Computed values

With HSE06 on r2SCAN+rVV10 geometries, we obtain for Mg-Zr co-doped h-BN-like AlN (16.7% Mg, 16.7% Zr of cation sites), constrained to be planar (epitaxial constraint: wurtzite-phase (0001), biaxial strain -3%, single quasirandom configuration, Al32Mg8Zr8N48) (remark: not checked against measurements) an anion-aligned VBM shift from the wurtzite film of 0.76 eV and an energy of the lowest unoccupied state measured from the wurtzite film's, with the anions as the common reference of -0.36 eV.
With HSE06 on r2SCAN+rVV10 geometries, we obtain for layered hexagonal (held flat) GaN with Zn on 16.7% of the cation sites and Zr on 16.7% of the cation sites (clamped to the wurtzite phase's (0001) plane at -2% biaxial strain, one quasi-random Ga32Zn8Zr8N48 cell) (remark: not checked against measurements) an anion-aligned VBM shift from the wurtzite film of -0.03 eV and an energy of the lowest unoccupied state measured from the wurtzite film's, with the anions as the common reference of -0.02 eV.
With HSE06 on r2SCAN+rVV10 geometries, we obtain for layered hexagonal (held flat) ZnO with Cd on 25% of the cation sites (clamped to the wurtzite phase's (0001) plane at -3% biaxial strain, one quasi-random Zn36Cd12O48 cell) (remark: not checked against measurements) an anion-aligned VBM shift from the wurtzite film of -0.06 eV and an energy of the lowest unoccupied state measured from the wurtzite film's, with the anions as the common reference of -0.04 eV.